[r2SCAN+rVV10 with independent particles and r2SCAN+rVV10's gap, at long wavelengths] Sn2SeI2 [R-3m]: zero-frequency birefringence at the independent-particle level = 0.172, n(0) (IPA) = 3.46
[r2SCAN+rVV10 with independent particles and HSE06's gap, at long wavelengths] Y6PtI10 [P-1]: zero-frequency birefringence at the independent-particle level = 0.131
[r2SCAN+rVV10 with independent particles and HSE06's gap, at long wavelengths] GaO [Pnnm]: zero-frequency birefringence at the independent-particle level = 0.175, n(0) (IPA) = 1.98
[r2SCAN+rVV10 with independent particles and HSE06's gap, at long wavelengths] Ba3HfS5 [I4/mcm]: zero-frequency birefringence at the independent-particle level = 0.046, n(0) (IPA) = 2.37
[r2SCAN+rVV10 with independent particles and G0W0's gap, at long wavelengths] NaTaTe2 [P6_3/mmc]: zero-frequency birefringence at the independent-particle level = 0.828, n(0) (IPA) = 3.63
[r2SCAN+rVV10 with independent particles and HSE06's gap, at long wavelengths] NaCuCO3 [P21/m]: zero-frequency birefringence at the independent-particle level = 0.291, n(0) (IPA) = 1.86
[r2SCAN+rVV10 with independent particles and HSE06's gap, at long wavelengths] CaSnSiS4 [Pnma]: zero-frequency birefringence at the independent-particle level = 0.152, n(0) (IPA) = 2.44
[r2SCAN with independent particles and r2SCAN's gap, at long wavelengths] TlSbO3 [R-3]: zero-frequency birefringence at the independent-particle level = 0.011, n(0) (IPA) = 2.05
[r2SCAN+D4 with independent particles and r2SCAN+D4's gap, at long wavelengths] paraelectric SbSI: zero-frequency birefringence at the independent-particle level = 0.706, n(0) (IPA) = 3.17 [experimental value: SbSI (phase not stated): refractive index 2.7 (single crystal, least principal value, typical value)]
[r2SCAN+rVV10 with independent particles and r2SCAN+rVV10's gap, at long wavelengths] BiSBr [Pnma]: zero-frequency birefringence at the independent-particle level = 0.108, n(0) (IPA) = 2.82
[r2SCAN+rVV10 with independent particles and HSE06's gap, at long wavelengths] Si2P4O3F2 [C2]: zero-frequency birefringence at the independent-particle level = 0.595, n(0) (IPA) = 2.23
[r2SCAN with independent particles and HSE06's gap, at long wavelengths] Cs2O2 [Immm]: zero-frequency birefringence at the independent-particle level = 0.074, n(0) (IPA) = 1.73
[r2SCAN+rVV10 with independent particles and HSE06's gap, at long wavelengths] MgGa2S4 [R-3m]: zero-frequency birefringence at the independent-particle level = 0.086, n(0) (IPA) = 2.31
[r2SCAN+rVV10 with independent particles and HSE06's gap, at long wavelengths] NaInTe2 [I4/mcm]: zero-frequency birefringence at the independent-particle level = 0.316, n(0) (IPA) = 2.86
[r2SCAN with independent particles and HSE06's gap, at long wavelengths] Ba3ZnMoO7 [Cmcm]: zero-frequency birefringence at the independent-particle level = 0.002, n(0) (IPA) = 2.17
[r2SCAN with independent particles and HSE06's gap, at long wavelengths] RbNbB2O6 [Pmn21]: zero-frequency birefringence at the independent-particle level = 0.027, n(0) (IPA) = 1.76 [experimental value: RbNbB2O6 (phase not stated): refractive index 1.757 (at 589 nm, least principal value)]
[r2SCAN with independent particles and HSE06's gap, at long wavelengths] InAlSiO4 [Pna2_1]: zero-frequency birefringence at the independent-particle level = 0.193, n(0) (IPA) = 1.91
[r2SCAN with independent particles and G0W0's gap, at long wavelengths] LaInO2 [R-3m]: zero-frequency birefringence at the independent-particle level = 0.261, n(0) (IPA) = 2.57
[r2SCAN with independent particles and HSE06's gap, at long wavelengths] gamma-SnF2 [P4_12_12]: zero-frequency birefringence at the independent-particle level = 0.028, n(0) (IPA) = 1.80
[r2SCAN with independent particles and HSE06's gap, at long wavelengths] Sb4O5 [P3m1]: zero-frequency birefringence at the independent-particle level = 0.002, n(0) (IPA) = 2.15
[r2SCAN+rVV10 with independent particles and HSE06's gap, at long wavelengths] K3Cu3As2 [R-3m]: zero-frequency birefringence at the independent-particle level = 0.189, n(0) (IPA) = 2.66
[r2SCAN+rVV10 with independent particles and HSE06's gap, at long wavelengths] ScOBr [Pmmn]: zero-frequency birefringence at the independent-particle level = 0.164, n(0) (IPA) = 1.94
[r2SCAN with independent particles and HSE06's gap, at long wavelengths] RbCu2TaS4 [Pma2]: zero-frequency birefringence at the independent-particle level = 0.217, n(0) (IPA) = 2.17
[r2SCAN+rVV10 with independent particles and HSE06's gap, at long wavelengths] Ag2PdCl4 [P4/mmm]: zero-frequency birefringence at the independent-particle level = 0.211, n(0) (IPA) = 2.08